compound  system  functional  remark  separation of the closest atomic planes of layers 1 and 2 (numbered bottom to top) [Å]  separation of the closest atomic planes of layers 2 and 3 (numbered bottom to top) [Å]  separation of the closest atomic planes of layers 3 and 4 (numbered bottom to top) [Å]  separation of the closest atomic planes of layers 4 and 5 (numbered bottom to top) [Å]  separation of the closest atomic planes of layers 5 and 6 (numbered bottom to top) [Å]
WS2, 6 layers, AbA CaC AbA BcB AbA BcB stacking  sites labeled bottom to top, uppercase for anions and lowercase for cations  rev-vdW-DF2  not checked against measurements  3.052  3.051  3.050  3.051  3.052